First-principles data

1. SrMgAl3Si (space group P3m1, no. 156): r²SCAN (remark: doubtful) excess enthalpy over a mechanical mixture of P6/mmm SrMgSi4 and P6/mmm SrMgAl4 -50.93 meV/atom